First-principles data

| Compound | Space group | Functional | Result |
|---|---|---|---|
| LaRu2SiP | I4mm, #107 | r²SCAN | ρ_ph(300 K) along the most conductive axis 15.17 micro-ohm cm; resistivity anisotropy ρ_max/ρ_min 2.74; Ziman resistivity ρ_e-ph at T = 77 K (r²SCAN) 3.67 micro-ohm cm; phonon-limited (1/ρ)(dρ/dT) at T = 300 K from r2SCAN 0.38 % per K; electron transport lifetime τ_tr at 300 K (Drude model, r2SCAN) 11.5 fs; plasma energy ħω_p (r2SCAN) 4.02 eV |
| Li3NiSi | R3m | GGA-PBEsol | ρ_ph(300 K) along the most conductive axis 7.79 micro-ohm cm; resistivity anisotropy ρ_max/ρ_min 23.75; phonon contribution to the electrical resistivity at 77 K (Ziman formula) 1.25 micro-ohm cm; phonon-limited (1/ρ)(dρ/dT) at T = 300 K 0.40 % per K; electron momentum relaxation time at 300 K (Drude model) 19.3 fs; unscreened plasma energy ħω_p calculated with the PBEsol functional 4.71 eV |
| MgRhCd | I4mm, #107 | GGA-PBEsol | ρ_ph(300 K) along the most conductive axis 6.97 micro-ohm cm; resistivity anisotropy ρ_max/ρ_min 1.40; phonon contribution to the electrical resistivity at 77 K (Ziman formula) 1.66 micro-ohm cm; phonon-limited (1/ρ)(dρ/dT) at T = 300 K 0.35 % per K; electron momentum relaxation time at 300 K (Drude model) 20.7 fs; unscreened plasma energy ħω_p calculated with the PBEsol functional 5.24 eV |
| PtCd | P4/mmm | GGA-PBEsol | ρ_ph(300 K) along the most conductive axis 2.57 micro-ohm cm; resistivity anisotropy ρ_max/ρ_min 1.70; phonon contribution to the electrical resistivity at 77 K (Ziman formula) 0.74 micro-ohm cm; phonon-limited (1/ρ)(dρ/dT) at T = 300 K 0.34 % per K; electron momentum relaxation time at 300 K (Drude model) 26.8 fs; unscreened plasma energy ħω_p calculated with the PBEsol functional 7.17 eV |